{"compound": "Sc₂GaAlO₆", "space_group": "P6̄m2, #187", "method": "r²SCAN", "hole mass (harmonic mean over directions) [m_e]": 1.201}
{"compound": "Hf₄CoIr₃Sb₄", "space_group": "P4̄3m, #215", "method": "PBEsol", "hole mass (harmonic mean over directions) [m_e]": 0.352}
{"compound": "Sc₂GeSiO₇", "space_group": "Cm, #8", "method": "PBE", "remark": "doubtful", "hole mass (harmonic mean over directions) [m_e]": 3.092}
{"compound": "SnGe₂SiO₈", "space_group": "Pm, #6", "system": "-4.5% uniaxial deformation along [010], cell otherwise fixed", "method": "rSCAN", "hole mass (harmonic mean over directions) [m_e]": 1.364}
{"compound": "K2MoO4", "space_group": "Fd-3m", "method": "PBE", "hole mass (harmonic mean over directions) [m_e]": 3.073}
{"compound": "Al₃BP₄", "space_group": "R3m, #160", "system": "at the lattice parameters of Al₃BAs₄", "method": "LDA", "hole mass (harmonic mean over directions) [m_e]": 0.278}
{"compound": "cubic potassium hexabromostannate", "method": "r2SCAN+rVV10", "remark": "doubtful", "hole mass (harmonic mean over directions) [m_e]": 1.233}
{"compound": "AlBP2", "space_group": "P3m1", "system": "+2% biaxial strain in the (0001) plane", "method": "PBEsol", "hole mass (harmonic mean over directions) [m_e]": 0.426, "energy relative to the unstrained cell [meV/atom]": 8.814, "mean in-plane stress, positive in tension [GPa]": 4.368}